Formula; Case; Method; Remark; U_eff = E(q+1) + E(q−1) − 2E(q) at q = +2 [eV]; U_eff = E(q+1) + E(q−1) − 2E(q) at q = +1 [eV]; U_eff = E(q+1) + E(q−1) − 2E(q) at q = 0 [eV]
In vacancy near the interface of pseudomorphic In0.5Ga0.5As on InP(001); distance from interface 1 into In0.5Ga0.5As = 8.1 Å, 4 bonds to As; HSE; "one site in one model; the defect moves or rebonds away from this site; not converged with the cell's size; this method missed its lab check"; -0.46; 0.98; -0.50